DFT results

Q: What does PBEsol give for hexagonal dimanganese phosphide (lattice fixed to that of Ru2P)?
A: The ⟨dNN⟩ is 2.349 Å and the mean first-shell distance ⟨R⟩ for the Mn site is 2.611 Å.

Task: estimate the LDA result for Hg2ZnTe3 (space group Imm2) (+1.5% biaxial strain in the (010) plane, other dimensions held).
Answer: ⟨dNN⟩ 2.687 Å, shortest Zn–neighbor distance in the first coordination shell 2.617 Å and distance from Zn to its farthest first-shell neighbor 2.662 Å